DFT results

We ran SevenNet-l3i5 (machine-learned potential) on Ca5Ir3S12 (space group P-62m, hexagonal) and found that its Hill-averaged shear modulus GH is 22.26 GPa, its polycrystalline Young's modulus (Hill) is 58.93 GPa, its elastic constant C11 is 75.51 GPa, its elastic constant C12 is 42.08 GPa, its elastic constant C13 is 37.15 GPa and its elastic constant C33 is 128.2 GPa. When Y2LuSc3Pd6 (space group Immm, orthorhombic) is calculated with DFT-PBEsol, the bulk modulus B0 is 112 GPa. When Na3BiO4 (space group I4/mmm, tetragonal) is calculated with DFT-PBEsol (remark: doubtful: it relaxed to a cell whose proportions differ from the given one's by over 8%), the energy at which optical absorption first reaches 10 per micrometre is 1.596 eV, the 589 nm reflectivity is 21.09 %, the 589 nm refractive index is 2.446, the extinction coefficient k at 589 nm is 0.724, the 193 nm refractive index is 1.680 and the extinction coefficient k at 193 nm is 1.159. We ran TASK on the (101) surface of HfO2 (space group P42/nmc) (14.6 Å film) and found that its IP is 6.89 eV. When Li2FeBr4 (space group Cmmm, orthorhombic) is calculated with DFT (r2SCAN), the maximum atom-resolved spin moment is 3.615 μB. We ran vdW-DF3-opt1 on a (110)-oriented La2NSeF surface (space group C2/m, monoclinic) (11.4 Å film) (remark: doubtful: it includes the strain energy of another functional's geometry) and found that its surface energy is 1.00 J/m2. Experiment gives SnS2 (P-3m1) a band gap of 2.1 eV (n-type). We ran DFT (LDA) on Br substituting for S in 2H-SnS2 (space group P-3m1) (1 in 18) and found that its theoretical largest Eg near the Fermi energy is 1.262 eV and its theoretical electronic gap between occupied and empty levels is 0.000 eV. We ran hybrid DFT (HSE06) on a (010)-oriented Be2HgZnSe4 surface (space group Cm, monoclinic) (7.7 Å film) and found that its theoretical E_gap is 2.76 eV. We ran hybrid DFT (HSE06) on a (100)-oriented slab of Ta6Nb (about 10 Å thick ({210} on the underlying cubic axes)) and found that its theoretical E_gap is 0.00 eV. When a (10-11)-oriented Y4Pd2Ag surface (space group R-3m, rhombohedral) (12.6 Å film) is calculated with HISS, the vacuum work function is 2.93 eV. We ran DFT-PBEsol on a Mo_{Ag} center (3-fold site) in Ag4TeO4S (space group P213, cubic) (1 in 16) (remark: doubtful: the moment doesn't fit the electron count, so bands are partly filled on this k-mesh) and found that its total spin moment ms of the cell is 3.248 μB and its maximum atom-resolved spin moment is 1.927 μB. We ran DFT-PBEsol on a (110)-oriented SrZnSn2 surface (space group P21/m, monoclinic) (9.8 Å film) (remark: doubtful: the cells may differ in a second way, such as a distortion that only some of them made, so their differences needn't come from the stated change) and found that its surface energy is 0.60 J/m2. We ran hybrid DFT (HSE06) on Cs2NaScH6 (space group Fm-3m, cubic) and found that its cell volume per atom is 18.3 Å^3/atom. When Nb6AlSn (space group Pm-3, cubic) is calculated with DFT-PBEsol (remark: doubtful: the cell and its end members may not have kept one structure), the enthalpy of mixing ΔH_mix from the Pm-3n end members Nb3Al and Nb3Sn is 4.891 meV per atom. We ran hybrid DFT (HSE06) on Sc3In3Al2N8 (space group C2) and found that its theoretical largest Eg near the Fermi energy is 3.195 eV and its theoretical electronic gap between occupied and empty levels is 3.195 eV. We ran DFT (r2SCAN) on a neutral V_{P} center (site 6 of 7) in InGa2Al4P7 (space group Imm2, orthorhombic) (28-atom cell) and found that its mean outward relaxation of the nearest neighbours around the defect is -0.220 angstrom and its largest displacement of a host atom is 0.405 angstrom.